Task: estimate the r2SCAN result for CoRuPd₄Al₆ [I4/mmm] (remark: doubtful: the cell and its end members may not have kept one structure).
Answer: mixing energy relative to CoPd₂Al₃ and RuPd₂Al₃ in the P4/mmm structure 8.351 meV per atom